MgAlSi [Pnma], r2SCAN structure, axes b < a < c by r2SCAN meta-GGA => average carrier speed at the Fermi level 9.81 ×10⁵ m/s
O dangling bond on an O with a single Hf neighbor near the interface of amorphous HfO$_2$ on single-layer WS$_2$, d$_{int}$ = 2.0 Å (in a-HfO$_2$, from interface #1) by HSE06+D3(BJ) (remark: one site in one model; this method missed its lab check) => (+1/-1) charge transition level above the VBM of monolayer WS$_2$ 0.44 eV
c-indium oxide, Al substitutional on In, charge +1, spin 1/2, on the In site with 6 O at a mean 2.19 Å, about C2 symmetry, nucleus: In with 6 O at 2.12 to 2.24 Å, 5.1 Å from the atom with the most spin, mean of 2 alike by PBEsol on HSE06 geometries (remark: the isotropic part lacks core polarization) => isotropic hyperfine coupling constant a$_{iso}$ for ¹¹⁵In -8.03 MHz, anisotropic ¹¹⁵In hyperfine interaction constant b (A∥ = a + 2b) 0.53 MHz
amorphous WO3 with 4.1 OH per nm² (a model of tungsten's native oxide), reaction Ru(dmbd)(CO)3 → C9H9O3Ru* + H* (by C-H scission; Ru(dmbd)(CO)3 = tricarbonyl(2,3-dimethylbutadiene)ruthenium), 1.46 nm² cell, gas at 10 Pa by transition-state theory on HSE06-D3(BJ)//r2SCAN+rVV10 (remark: r2SCAN+rVV10 missed its lab check on sticking probabilities; one patch of a glass that a learned potential made; with estimated vibrations) => log10 of the forward rate constant from the adsorbed state (s⁻¹) at 250 °C -3.7